- monoclinic Ca2Sn4BiSb3 [Pm], external pressure of 2 GPa: GGA-PBEsol (remark: doubtful) density of states N(E) averaged over approximately E_F ± 0.2 eV 0.380 states/eV per atom
- orthorhombic In2Al3P4Sb [Imm2]: GGA-PBEsol isotropic shear modulus μ (Hill approximation) 36.06 GPa, isotropic Young's modulus in the Voigt–Reuss–Hill (VRH) scheme 92.43 GPa, Voigt-Reuss-Hill Poisson ratio ν_VRH 0.282, empirically estimated Vickers hardness 5.444 GPa, speed of sound (longitudinal, polycrystalline) 5.547 km s⁻¹
- La2CoGa8 [P4/mmm]: r2SCAN meta-GGA ρ 6.850 g/cm3, average nearest-neighbor distance ⟨d_NN⟩ 2.807 angstrom, cell length a 4.343 angstrom, c lattice constant 11.49 angstrom, average nearest-neighbor distance at the 12-coordinate La site 3.106 angstrom
- Nb2CN [P-3m1]: WC density of states N(E) averaged over approximately E_F ± 0.4 eV 0.404 states/eV per atom